{"formula": "clean AlN(10-10)", "case": "reaction C3H8(g) → CH(CH3)2* + H* (dissociative adsorption; CH(CH3)2 goes to the Al atom and H to the N atom) at two top atoms that face each other across a trough (bare Al and bare N), 1.23 nm² cell", "xc": "r2SCAN+rVV10", "remark": "charges from the smooth valence density", "transition-state Bader charge of the reacting aluminum atom [e]": 2.39, "transition-state Bader charge of the reacting nitrogen atom [e]": -2.18, "transition-state Bader charge of the reacting carbon atom [e]": -0.49, "transition-state Bader charge of the reacting hydrogen atom [e]": 0.35}
{"formula": "α-AlF3(11-20)", "case": "ligand transfer F* + SiHCl(CH3)2 → Cl* + SiHF(CH3)2, which hands Cl to a top Al atom (originally bonded to 5 F), 1.39 nm² cell", "xc": "r2SCAN+rVV10", "transition-state Bader charge of the reacting Al atom [e]": 2.63, "transition-state Bader charge of the reacting F atom [e]": -0.90, "transition-state Bader charge of the reacting Si atom [e]": 2.88, "transition-state Bader charge of the reacting Cl atom [e]": -0.76}
{"formula": "α-cristobalite SiO₂(101) surface with 4.9 single silanol groups/nm²", "case": "reaction O-AlMeCl* + H → O-AlCl* + CH4 (ligand's removal by a hydrogen atom; following O-H* + AlMe2Cl → O-AlMeCl* + CH4; the grafted Al is bonded to one O and one OH of the surface), 1.63 nm² surface cell", "xc": "r2SCAN+rVV10", "remark": "charges from the smooth valence density", "transition-state Bader charge of the reacting aluminum atom [e]": 2.21, "transition-state Bader charge of the reacting carbon atom [e]": -0.64, "transition-state Bader charge of the reacting hydrogen atom [e]": -0.09}